Computed values

| compound | symmetry | case | functional | remark | result |
|---|---|---|---|---|---|
| rhombohedral intermetallic Au$_{2}$In$_{2}$SnBi | R3m | neutral tin-on-bismuth antisite defect, calculated in a cell of 24 atoms | LDA | - | density of states within about 0.4 eV of the Fermi level 0.409 states/eV per atom |
| cubic Mo$_{4}$GaS$_{8}$ | - | - | PBEsol | - | density of states within about 0.4 eV of the Fermi level 0.520 states/eV per atom |
| orthorhombic Ir$_{2}$Ag$_{3}$PtNi$_{2}$Al$_{8}$ | Amm2 | - | SCAN+rVV10 | - | density of states within about 0.4 eV of the Fermi level 0.295 states/eV per atom |
| monoclinic Hf$_{2}$TaSe$_{3}$Te$_{3}$ | Cm | neutral vacancy on the tellurium sublattice (next to 2 Hf and 1 Ta), calculated in a cell of 27 atoms | HSEsol | - | density of states within about 0.4 eV of the Fermi level 0.338 states/eV per atom |
| tetragonal ScAl$_{2}$Si (scandium aluminum silicide) | P4/mmm | - | LDA | - | density of states within about 0.4 eV of the Fermi level 0.408 states/eV per atom |
| tetragonal Ba$_{2}$FeTaO$_{6}$ (barium iron tantalum oxide) | P4/mmm | - | HSE06 | not the ground state | density of states within about 0.4 eV of the Fermi level 0.002 states/eV per atom; largest spin moment on one atom 4.180 μB |
| monoclinic intermetallic Fe$_{6}$Ga$_{2}$Al | C2/m | - | r2SCAN | - | density of states within about 0.4 eV of the Fermi level 0.392 states/eV per atom; spin polarisation near the Fermi level -31.48 %; largest spin moment on one atom 2.719 μB |
| Zr3Ge | I-4 | Nb substituting for Zr (13-fold site), 8.33% Nb | r2SCAN | - | density of states within about 0.4 eV of the Fermi level 0.871 states/eV per atom |
| triclinic HfNb$_{5}$C$_{4}$ (hafnium niobium carbide) | P-1 | neutral vacancy on the carbon sublattice (next to 2 Hf and 4 Nb), calculated in a cell of 30 atoms | PBEsol | doubtful: it relaxed to a cell whose proportions differ from the given one's by over 8% | density of states within about 0.4 eV of the Fermi level 0.506 states/eV per atom |
| cubic intermetallic MgZnPt$_{6}$ | Fm-3m | - | r2SCAN | - | density of states within about 0.4 eV of the Fermi level 0.739 states/eV per atom; energy of mixing from MgPt3 and ZnPt3 in the Pm-3m structure 2.624 meV/atom |
| hexagonal Cr$_{2}$GaN (chromium gallium nitride) | P6$_{3}$/mmc | nickel substitutional on chromium, substitution level 1/16 | BEEF-vdW | doubtful: the cells may be in different spin or electronic states, so their differences needn't come from the stated change | density of states within about 0.4 eV of the Fermi level 0.730 states/eV per atom; spin polarisation near the Fermi level 13.46 %; net spin moment of the cell 9.261 μB; largest spin moment on one atom 1.875 μB |
| monoclinic As$_{2}$Te$_{5}$ | C2/m | - | HISS | - | density of states within about 0.4 eV of the Fermi level 0.054 states/eV per atom |
| Mo | Im-3m | - | TM | - | density of states within about 0.4 eV of the Fermi level 0.649 states/eV per atom |
| tetragonal intermetallic BaAl$_{2}$Sn$_{2}$ | P4/nmm | neutral aluminum-on-tin antisite defect (4-fold site), calculated in a cell of 30 atoms | r2SCAN | - | density of states within about 0.4 eV of the Fermi level 0.337 states/eV per atom |
| cubic intermetallic Hf$_{2}$MnIr | Fm-3m | - | HSE06 | - | density of states within about 0.4 eV of the Fermi level 0.116 states/eV per atom |
| Pd12NiSn3 | P4/mmm | neutral N interstitial, 32-atom cell | PBEsol | - | density of states within about 0.4 eV of the Fermi level 0.707 states/eV per atom |